Computed values

| formula | symmetry | case | functional | surface energy γ [J/m^2] |
|---|---|---|---|---|
| Pb2SnSTe2 | P-3m1 | (11-20) surface, 8.8 Å film | SevenNet-l3i5 (machine-learned potential) | 0.2 |